Simulation summary

[r2SCANh] ordered Ba0.5Sr0.5Al2O4 (P1) (remark: doubtful: the cell and its end members may not have kept one structure): mixing enthalpy with respect to C2 SrAl2O4 and C2 BaAl2O4 = 6.169 meV per atom